Calculations on a cubic-derived (Fm-3m) HfO$_{2}$ (100) film with 6 layers of metal ions and vacuum on both sides (with 1 H2O taken up on each face per 25 Å² cell) with r2SCAN on r2SCAN+rVV10 geometries (remark: not checked against measurements) yield a bulk energy of the parent phase with respect to monoclinic P21/c bulk of 233.2 meV per cation.
With DD-PBE0 on HSE06 geometries, we obtain for a complex of substitutional bismuth and substitutional carbon in elemental silicon (charge 0, spin 1/2, about C3v symmetry, nucleus: Si with 4 Si at 2.35 to 2.36 Å, 8.14 Å from the atom with the most spin, mean of 3 alike) (remark: the isotropic part lacks core polarization) a ²⁹Si isotropic hf coupling (A$_{xx}$ + A$_{yy}$ + A$_{zz}$)/3 of -18.3 MHz and a silicon-29 dipolar hyperfine coupling constant (A∥ − A$_{iso}$)/2 of -1.19 MHz.